1. single hydrogen atom at an oxygen vacancy site in amorphous In-Ga-Zn oxide, cation ratio In:Ga:Zn = 5:1:3, defect charge 0, H bridging two In at 1.84 and 1.91 Å, H to nearest O 2.52 Å: r2SCAN meta-GGA (remark: a learned potential made the glass) Bader charge on H -0.44 e
2. amorphous Ta2O5 with 4.7 OH groups per square nanometer, reaction O-HfCl3* + H2O → O-HfCl2(OH)* + HCl (co-reactant's ligand exchange; following O-H* + HfCl4 → O-HfCl3* + HCl; the grafted Hf is bonded to two O and one OH of the surface), slab model with a 1.27 nm² lateral cell: transition-state theory on RPBE//r2SCAN+rVV10 (remark: r2SCAN+rVV10 missed its lab check on barriers; a lower path may exist; one patch of a glass that a learned potential made; other bonds change too; the barrier may be largely the molecule's release from another site; the products lie above the transition state) log10 of the rate coefficient in s⁻¹ for crossing the barrier out of the adsorbed state at 300 °C 7.6, log10 of the rate coefficient in s⁻¹ for crossing the barrier out of the adsorbed state at 400 °C 8.4
3. SiH2I2 adsorbed on Co/Si-terminated CoSi(100): r2SCAN+rVV10//rev-vdW-DF2 (remark: the same calculation in rev-vdW-DF2 missed its lab check on binding energies; an adsorbate has partly split; some starts fell apart, so it may be short-lived; the slab's lower magnetic state isn't used) harmonic ΔG_ads at 200 °C, 10 Pa -1.44 eV, harmonic ΔG_ads at 300 °C, 10 Pa -1.17 eV, harmonic ΔG_ads at 400 °C, 10 Pa -0.91 eV
4. ZnSe [F-43m, cubic], coherent (111) twin boundary, rotation-type twin, equibiaxial in-plane tensile strain of 2%, twin-to-twin separation 36 Å: TASK on r2SCAN geometries (remark: not checked against measurements; a shift away from the gap comes only from the repetition) computed narrowing of the energy gap E_g -0.014 eV, valence band edge shift with respect to the perfect crystal -0.004 eV, conduction band minimum relative to that of the pristine bulk 0.010 eV
5. gas-phase dissociative ionization e⁻ + SiH(NHMe) → Si(NHMe) + H⁺ + 2 e⁻: PBE0-D3(BJ)//ωB97X-D3(BJ) (remark: not checked against measurements) E_th (thermochemical, 0 K) 16.69 eV
6. gas-phase reaction SiMe3(NSi2H6) → SiMe3 + NSi2H6, NSi2H6: disilylamido: PBE0-D3(BJ) r(Si-N), leaving ligand, reactant geometry 1.755 Å, sum of Wiberg-Mayer bond orders to the leaving ligand 0.81, relaxed force constant of the breaking bond 347 N/m, Σq_Bader over the atoms of the leaving ligand, reactant state -0.80 e, D_e to unrelaxed fragments 488 kJ mol⁻¹
7. baddeleyite (ZrO2), V_Zr-V_O associate, charge -1, spin 1/2, on the O site with 3 Zr at a mean 2.09 Å, about C1 symmetry, nucleus: O with 2 Zr at 2.15 to 2.22 Å, with the most spin: PBEsol on HSE06 geometries (remark: this charge is never the stable one) isotropic hyperfine parameter a for ¹⁷O -25.3 MHz, ¹⁷O axial hyperfine parameter b with A∥ = a + 2b -106 MHz, C_Q(¹⁷O) -12.1 MHz, net unpaired spin inside the atomic Voronoi polyhedron 0.735 electrons
8. Al [Fm-3m, cubic], Mg_Al-O_i pair, 108-site supercell, pair separation 4.39 Å, 1 common host neighbor, O coordinated by 4 Al: r2SCAN meta-GGA (remark: not checked against measurements; may not be converged with the k-mesh) E_b (positive if bound) 0.037 eV